DFT results

According to harmonic transition-state theory on optB88-vdW//rev-vdW-DF2, SiI₃* dissociation to SiI₂* and I* on Mo/Si-terminated t-MoSi₂(110) (remark: the same calculation in rev-vdW-DF2 missed its lab check on barriers) has a log10 of the forward rate constant in s⁻¹ (200 °C) of 10.1, a log10 of the forward rate constant in s⁻¹ (300 °C) of 10.6, a log10 of the forward rate constant in s⁻¹ (400 °C) of 11.0 and a log10 of the backward rate constant in s⁻¹ (300 °C, per site at unit coverages) of 7.9.

According to r2SCAN+rVV10, the 10-cation-layer free-standing (0001) slab of hexagonal wurtzite GaN (P63mc) (2×2 slab, 1 × (N³⁻ adsorbed on the +P side, N³⁻ vacancy on the −P side) per 35 Å²) (remark: not checked against measurements) has a mean bond length in cation layer 7 (counted from the polarization's positive face) of 1.947 Å, a mean bond length in cation layer 8 (counted from the polarization's positive face) of 1.947 Å, a mean bond length in cation layer 9 (counted from the polarization's positive face) of 1.944 Å and a mean bond length in cation layer 10 (counted from the polarization's positive face) of 1.884 Å.

According to DD-PBE0 on HSE06 geometries, the vacancy–Li complex (V(O)–Li(Ga)) in beta-gallium(III) oxide (-1 charge state, total spin 1/2, 3-coordinate O site (average O–Ga distance 1.91 Å) and 6-coordinate Ga site (average Ga–O distance 2.00 Å), approximate point group C1) (remark: this charge is never the stable one) has a net spin on all the Ga atoms of 0.62 electrons, a net spin on all the Li atoms of 0.03 electrons and a net spin on all the O atoms of 0.35 electrons.

At the r²SCAN level, a dangling bond of Si3≡C• type near the SiO₂ interface with both polar faces of 4H-SiC (model 3) (0.7 Å into the 4H-SiC from interface 2, the C face, (000-1), of 4H-SiC against SiO2, total charge 0, reaction: C• + H2 → C-H + H) (remark: one path at one site in one model; the same calculation in HSE06 missed its lab check) shows a reverse barrier of 0.15 eV and a reaction energy (final less initial state) of 0.15 eV.

According to optB88-vdW on rev-vdW-DF2 geometries, an ordered monolayer of the thiol C12H10S (R-SH → RS* + ½ H2, R = biphenyl-4-yl) on (111) face of bare nickel (remark: this kind of calculation missed its lab check) has a packing density with the lowest energy per molecule (out of 3.21, 3.85 and 4.81) of 3.21 molecules/nm².

According to HSE06 ΔSCF on r2SCAN+rVV10 geometries, a C atom (bonded to 2 O and C) of intact adsorbed acetic acid on fluorinated (101) surface of anatase TiO₂ carrying 5.2 terminal (singly bonded) and 5.2 bridging F per nm² (surface coverage 0.86 nm⁻²) (remark: not checked against measurements; less sure, as electrons probably drifted into a level that the hole pulls down) has a core-level C 1s binding-energy shift (relative to C bonded to 2 O and C in gaseous AcOH) of 0.87 eV.

According to r2SCAN on PBEsol geometries, randomly distributed substitutional F on Ru sites in ruthenium (space group #194) (defect-to-lattice-site ratio 3.1:100) (remark: many defects may have changed form on relaxing) has a rough share of the projected density of states at the Fermi level (on Ru) of 99 % and a rough share of the projected density of states at the Fermi level (on F) of 1 %.

At the transition-state theory on r2SCAN+rVV10 level, the reaction S-S + CH3OH → S-OCH3 + H-S of one molecule with one S-S bond in amorphous GeS2 (at one 2.05 Å bond picked as typical, with the attacked S bonded to 1 S and 1 Ge, and the leaving S to 1 S and 1 Ge at an angle of 93° to the bond) (remark: not checked against measurements; a learned potential made the glass; the highest of 2 saddles; no tunnelling or back reaction) shows a log10 of the prefactor in s⁻¹ (including the zero-point term, 900 °C) of 13.5.